DFT results

At the DFT-PBEsol level, Cd1 Cl6 K1 Sb1 (P312) (-3% (0001) biaxial strain, out-of-plane dimension fixed) (remark: without LO-TO splitting) shows a highest phonon wavenumber at q = 0 (without LO–TO splitting) of 256 cm⁻¹.